Calculated properties

CH<sub>3</sub>N(CH<sub>3</sub>)CH<sub>2</sub>CH(CH<sub>2</sub>)O(ads) on Al-terminated CuAl<sub>2</sub>(001), θ phase by optB88-vdW//rev-vdW-DF2 (remark: the same calculation in rev-vdW-DF2 missed its lab check; the surface itself rearranges) => formation energy (against CH4(g), H2O(g), NH3(g) and H2(g)) 2.16 eV
iPr-amd adsorbed on Ni/Si-terminated NiSi(010) (axes b < a < c), iPr-amd: N,N'-diisopropylacetamidinate by RPBE//rev-vdW-DF2 (remark: the same calculation in rev-vdW-DF2 missed its lab check) => formation energy (against CH4(g), NH3(g) and H2(g)) 7.77 eV
CH<sub>2</sub>N/RuSi(110) (CsCl-type, Ru/Si-terminated) by optB88-vdW//rev-vdW-DF2 (remark: the same calculation in rev-vdW-DF2 missed its lab check) => formation energy (against CH4(g), NH3(g) and H2(g)) 1.03 eV
O-site N dopant in amorphous InGaZnO (In/Ga/Zn = 3/1/2), at an O site originally bonded to In at 2.07 Å, In at 2.13 Å, In at 2.15 Å, Fermi level at the conduction band minimum, against ½N2 and ½O2 by HSE06 (relaxed in HSE06) (remark: a learned potential made the glass; not checked against measurements, and a related check on crystals missed; one site in one model; includes a lasting rearrangement of the glass) => formation energy (charge +1) 5.17 eV